fcc Ni, Rh_Ni center by RPBE (remark: this method missed its lab check) → isotropic principal value of the elastic dipole (positive if it expands the crystal) 4.5 eV
monoclinic HfO2(010) between TiN(001) electrodes, O atom (bonded to 4 Hf at 2.13 to 2.46 Å and 1 Ti at 2.30 Å; 2.2 Å into the monoclinic HfO2(010) from the electrode's outer plane) in a stack by LAK ΔSCF on r2SCAN geometries (remark: atoms' shifts narrowly missed their lab check; one small model of the interface; the stack has a lower, rebuilt form; the shift's zero is unsure by a few tenths of an eV) → core-level O 1s binding-energy shift (relative to the mean line 3 to 5.5 Å from the metal in the monoclinic HfO2(010)) 0.59 eV
dissociation of adsorbed Al(CH3)I into Al(CH3)* and I* on Al-terminated Al3Ti(110) by rev-vdW-DF2 (remark: this method puts whole depositions too far uphill) → reaction energy (each species adsorbed separately) 0.11 eV
Cu_2 on clean Ge(100)-p(2×2) with buckled dimers, lowest form found, unreacted with the surface by rev-vdW-DF2 (remark: the same calculation in r2SCAN+rVV10 missed its lab check; an atom lies within the surface) → binding energy per atom against isolated adatoms (positive if bound) 0.39 eV, energy to detach one atom as an isolated adatom 0.78 eV, energy per atom relative to the bulk metal 0.62 eV, binding energy per atom against free atoms (positive if bound) 2.98 eV
Mo(111)/Pca2_1-ZrO2(111)/Mo(111) junction in short circuit, 6 cation planes thick, bcc Mo strained to fit the film, abrupt single-domain model, polarization counted from cubic fluorite by TASK on r2SCAN+rVV10 geometries (remark: not checked against measurements; the electrode is strained by up to 6.8%) → out-of-plane electric field in the film (negative if it opposes the polarization) 2.8 MV/cm
In-Ga-O in the amorphous phase (In:Ga at. ratio 1:1), O atom (bonded to 4 In at 2.18 to 2.30 Å), defect-free, quenched sample 4 by HSE06 on r2SCAN geometries (remark: such values missed their lab check; a learned potential made the glass) → quadrupole coupling C_Q of ¹⁷O 4.65 MHz
ordered Sc0.125Al0.875N (Cm, #8), Co_i center, an ordered alloy by r2SCAN with HSE06 band edges (remark: a lower state may be missing) → zero phonon line (electron capture at charge +2) 3.20 eV, relaxation energy (electron capture at charge +2) 0.66 eV, mean phonon energy (electron capture at charge +2) 81 meV, lower bound on the Huang Rhys factor (electron capture at charge +2) 8.1, classical barrier to nonradiative capture (electron capture at charge +2) 2.46 eV, emission width at 300 K (electron capture at charge +2) 0.57 eV
reduced-density amorphous SiO2, one N2 molecule, at one cell's lowest site, centred 3.29 Å from the nearest atom of the undisturbed glass, closest contact N to O 3.29 Å, at rest by r2SCAN+rVV10 (remark: the glass is a bond-switching model) → Bader charge of the molecule 0.00 e, bond length in the molecule 1.112 Å, largest displacement of an atom of the glass 0.02 Å, strain energy of the glass 0.00 eV
wurtzite GaN with Mg on 33.3% of the cation sites and Ta on 16.7% of the cation sites, stress-free, one quasi-random Ga24Mg16Ta8N48 cell, single domain by DFT-PBEsol (remark: the same calculation in r2SCAN+rVV10 missed its lab check) → piezoelectric constant d33 14.8 pm/V, piezoelectric constant d31 -5.2 pm/V, piezoelectric constant d15 -3.1 pm/V, piezoelectric constant d33,f of a clamped film (along c) 9.50 pm/V
Ag (Fm-3m, #225), In-Zn pair (In on Ag's site and Zn on Ag's site), 108-site supercell by DFT (r2SCAN) → In-Zn distance (in the most stable configuration found) 5.03 Å
Si-terminated C54-TiSi2(111) slab with one Hf-for-Si substitution in its top atomic layer, axes a < b < c, Hf relaxes off the site by rev-vdW-DF2 (remark: this method missed its lab check on pure metals; the clean surface is partly reconstructed) → substitution energy (Hf taken from solid Hf, Si returned to solid Si) 1.12 eV, segregation energy (from the like site 4.4 Å deep, negative if this site is favored) -0.07 eV
loss of one H atom from adsorbed CH2C(O)CHC(CH2)O to the Ru(10-11) surface, leaving CH2C(O)CHC(CH)O* and H* by harmonic transition-state theory on r2SCAN+rVV10//rev-vdW-DF2 (remark: the same calculation in rev-vdW-DF2 missed its lab check on barriers) → log10 of the forward rate constant in s⁻¹ (200 °C) 5.7, log10 of the forward rate constant in s⁻¹ (300 °C) 7.0, log10 of the forward rate constant in s⁻¹ (400 °C) 8.0, log10 of the backward rate constant in s⁻¹ (300 °C, per site at unit coverages) 6.1
first transition state in the aqueous cleavage of the Zr-N bond of Zr(OH)3-NH2 (a cluster model of the oxidised surface of a nitride of Zr) by H3PO4, 3 further explicit waters, etchant at 1 mol/L, a path on which the metal first binds the new group; at this point: Zr-O forms by B3LYP-D4/C-PCM → Zr-N distance (bond to the leaving group) 2.366 Å, magnitude of the imaginary frequency 79 cm-1, Zr-O distance (forming bond) 2.974 Å, angle between the forming bond and the bond to the leaving group 68 degrees
shorted BaTiO3 FeCAP (P4mm phase, (001) orientation) with SrO-terminated SrRuO3(001) on both sides, 21 cation planes thick, ending in TiO2, cubic perovskite SrRuO3 strained to fit the film, abrupt single-domain model by PBEsol on r2SCAN+rVV10 geometries (remark: the same calculation in r2SCAN+rVV10 missed its lab check; a band edge may be pinned at the Fermi level; includes any change in the interface's bonding) → change in the electron barrier on polarization switching (pointing away from the electrode minus toward it) 0.77 eV
the gas-phase reaction MoOF4 + Si(NH2)4 → Mo(OSi(NH2)3)(NH2)F4, second reactant: a molecular model of an amino group; surface modeled: silicon nitride by transition-state theory with Eckart tunneling on ωB97M-V//ωB97X-D3(BJ) (ωB97X-V for some structures) (remark: not checked against measurements; part of the path wasn't followed, so the barrier may be higher) → log10 of the rate constant in cm³ molecule⁻¹ s⁻¹ (100 °C, high-pressure limit) -24.9, log10 of the rate constant in cm³ molecule⁻¹ s⁻¹ (200 °C, high-pressure limit) -22.8, log10 of the rate constant in cm³ molecule⁻¹ s⁻¹ (300 °C, high-pressure limit) -21.5, log10 of the rate constant in cm³ molecule⁻¹ s⁻¹ (400 °C, high-pressure limit) -20.5
supported Rh_3 cluster on bare m-HfO2(-111), lowest form found, unreacted with the surface by rev-vdW-DF2 (remark: the same calculation in r2SCAN+rVV10 missed its lab check) → energy per atom relative to the bulk metal 2.44 eV, binding energy per atom against free atoms (positive if bound) 3.67 eV